DFT results

Calculations on ZnBe3Te4 [I-42m] with HSE06+D3 yield a V/N of 22.7 Å^3/atom.
Calculations on a neutral O vacancy in GaAlO2 [R-3m] with r2SCAN with the RPA's correction yield a RPA-corrected E_f(V_O) of 5.85 eV.